Task: estimate the HSE06@PBE result for a (11-20) slab of InAlPAs (P3m1) (6.2 Å film).
Answer: electron affinity (EA) 4.3 eV